Simulation summary

## Hf3TaC4 (space group R-3m), neutral C-site vacancy
r2SCAN results
net moment change per monovacancy (ΔM_vac): 0.00 μB

## Ti2CH (space group R-3m), neutral H-site vacancy
r2SCAN results
net moment change per monovacancy (ΔM_vac): 0.29 μB

## Cu2CdIn2Se5 (space group C2221), neutral Cu-site vacancy
r2SCAN results
net moment change per monovacancy (ΔM_vac): 0.00 μB

## Tl2ZrGe3O9 (space group P63/m), neutral O vacancy
HSE06 results
net moment change per monovacancy (ΔM_vac): 0.00 μB

## In4AsSe3 (space group I4/mmm), neutral Se-site vacancy
r2SCAN+rVV10 results
net moment change per monovacancy (ΔM_vac): 0.00 μB

## ZnIn2GeN4 (space group I-42m), neutral N-site vacancy
r2SCAN results
net moment change per monovacancy (ΔM_vac): 0.00 μB

## Ag2Zn7 (space group Cmcm), neutral Zn-site vacancy
r2SCAN results
net moment change per monovacancy (ΔM_vac): 0.00 μB

## ZnInAlO4 (space group R3m), neutral O-site vacancy
r2SCAN results
net moment change per monovacancy (ΔM_vac): 0.00 μB

## Mg2In2Te5 (space group P-3m1), neutral Mg-site vacancy
r2SCAN results
net moment change per monovacancy (ΔM_vac): 0.00 μB

## CeMoN2 (space group Pnma), neutral N-site vacancy
r2SCAN results
net moment change per monovacancy (ΔM_vac): 0.00 μB

## LaCrTeO6 (space group P-31c), neutral O-site vacancy
r2SCAN+U results
net moment change per monovacancy (ΔM_vac): 0.00 μB

## BaAg2MnV2O8 (space group P-3), neutral O-site vacancy
r2SCAN+U results
net moment change per monovacancy (ΔM_vac): 0.00 μB

## Mn3WO6 (space group R-3), neutral O-site vacancy
r2SCAN results
net moment change per monovacancy (ΔM_vac): 0.00 μB

## Y4PtCu3 (space group Pmm2), neutral Y vacancy
r2SCAN results
net moment change per monovacancy (ΔM_vac): 0.00 μB

## TaWN (space group P4/nmm), neutral N-site vacancy
r2SCAN results
net moment change per monovacancy (ΔM_vac): 0.00 μB

## Tb2Ir2Si (space group C2/c), neutral Tb-site vacancy
r2SCAN results
remark: 4f moments left out
net moment change per monovacancy (ΔM_vac): 0.00 μB